Calculated properties

We ran r2SCAN meta-GGA on a neutral N vacancy in Zr3N2 [R-3c] (30-atom cell, Zr-rich) and found that its energy of formation is -0.04 eV. We ran r2SCAN meta-GGA on a Pb_{Ga} center in GaNa₃F₆ [R3̄] (1-in-4 replacement) and found that its total spin moment m_s of the cell is 1 μB and its max. atomic spin moment m_s is 0.240 μB. When a Sn_{In} center (site 2 of 5) in In₇MgSr₂ [P4̄m2] (1-in-28 replacement) is calculated with HSE06 hybrid DFT, the ΔE_sub is 0.32 eV. We ran AM05 on Ga₂ZnMg₅ [P6₃/mmc] and found that its mean density of states in a window of roughly ±0.4 eV centred on E_F is 0.288 states/eV per atom. We ran HSE06 hybrid DFT on the (1 1 0) surface of OsSc₄Cl₄ [C2/c] (15.9 Å thick film) and found that its ionization potential (IP) is 3.74 eV. We ran r2SCAN meta-GGA on Fe₂YO₄ [P2/m] and found that its calculated largest spacing between adjacent energy levels near the Fermi level is 0.918 eV and its calculated gap between the highest occupied and lowest unoccupied levels is 0.416 eV. When a 2D form of LaHBr₂ [P6₃/mmc] (number of layers: 2) is calculated with rev-vdW-DF2, the ionization potential (IP) is 7.23 eV. We ran r²SCAN+rVV10 on a Bi_{Mo} center (site 2 of 5) in Mo₅WTa₂N₈ [P3m1] (5% Bi doping) and found that its mean density of states in a window of roughly ±0.4 eV centred on E_F is 0.373 states/eV per atom.